First-principles data

formula & case & theory & remark & result \\
\hline
a-SiCN:H (39 at.% H, Si$_{36}$N$_{22}$C$_{28}$H$_{54}$) & reaction Si-C + HCl → Si-Cl + H-C of one molecule with one Si-C bond, at one 1.87 Å bond picked as typical, with the attacked Si bonded to 1 N and 3 C, and the leaving C to 2 H and 2 Si at angles of 105°, 113° and 117° to the bond, at the transition state & r²SCAN+rVV10 & the glass is a bond-switching model; the highest of 2 saddles & Bader charge on Si at the site of attack 2.74 e; leaving C Bader charge -0.83 e; partial charge (Bader) on the molecule's Cl -0.71 e; net atomic charge of the transferred H from Bader analysis -0.08 e \\
amorphous InGaZnO_x (In/Ga/Zn molar ratio 2/1/1) & O atom (bonded to 3 In and 1 Ga; 3.03 Å from the defect) at an O vacancy (charge 0; the missing O was bonded to 2 In and 1 Ga; nearest metals Ga at 1.6 Å, In at 1.7 Å, In at 2.2 Å, Zn at 3.8 Å and In at 3.9 Å) & r2SCAN & such values missed their lab check; a learned potential made the glass & ¹⁷O C_Q -3.46 MHz; EFG asymmetry parameter η 0.11 \\
GaN & substitutional Ti impurity at the Ga site, charge 0, spin 1/2, about Cs symmetry & HSE06 & - & total spin population on the Ga atoms 0.05 electrons; total spin population on the N atoms 0.06 electrons; total spin population on the Ti atoms 0.88 electrons \\
(101) face of α-cristobalite (SiO$_{2}$) bearing 4.9 single silanols (≡Si–OH) per square nanometre & reaction O-SiH(NMe2)2* + NH2 → O-Si(NMe2)2* + NH3 (hydrogen abstraction by a radical; following O-H* + SiH(NMe2)3 → O-SiH(NMe2)2* + HNMe2; the grafted Si is bonded to one O of the surface), 1.63 nm² cell & HSE06-D3(BJ)//r²SCAN+rVV10 with a CCSD(T) cluster correction & not checked against measurements; no other adsorption site was searched & reactant E$_{ad}$ (negative for exothermic adsorption) -0.28 eV \\
NiAl(110) (clean surface) & C atom (bonded to 2 H and 2 C; one of 2 alike) of intact adsorbed BuSH, coverage 1.08 per nm² & r²SCAN ΔSCF on r²SCAN+rVV10 geometries & its lab check passed, but had no case like this; the hole is probably overscreened in this small cell & C 1s BE (vs. E$_{F}$, one-point calibration to experiment) 285.13 eV \\
the aqueous equilibrium [Ce(H2O)9]⁴⁺ + C4H4O6²⁻ ⇌ [Ce(C4H4O6)(H2O)6]²⁺ + 3 H2O & ligand, in any protonation state: L-tartrate & PBE0-D3(BJ)/SMD//B3LYP-D4 with 12 explicit outer waters & the same calculation in ωB97M-V/SMD missed its lab check; the method's mean absolute error on like measurements is 2.2 log units & log₁₀ K$_{bind}$ (25 °C) 16.3 \\
single Bi atom on freestanding monolayer h-BN with one N vacancy & where it lands from above, in a periodic sheet of 71 atoms & HSE06+rVV10 on r²SCAN+rVV10 geometries & - & HOMO energy relative to the vacuum level on the atom's side -5.80 eV; ε$_{LUMO}$ relative to E$_{vac}$ on the atom's side -1.86 eV \\
m-HfO$_{2}$($\bar{1}$11)-supported Bi_4 cluster (bare support) & unreacted with the surface & r²SCAN+rVV10 & this method missed its lab check & energy of the heaped or upright form less the flat-lying form -0.78 eV \\